clean AlN(10-10), etch step NF3(g) → 3 F (each on 1 Al) + N (on 1 Al and 1 N) (NF3 breaking its N-F bond), periodic slab with a lateral area of 0.93 nm² | r2SCAN+rVV10 | energy of the highest occupied state of the initial slab, referenced to vacuum -5.85 eV | lowest unoccupied level of the slab relative to the vacuum level before reaction -2.73 eV | Δμz per cell (surface with adsorbed products − initial surface, z pointing out of the surface) -0.68 e Å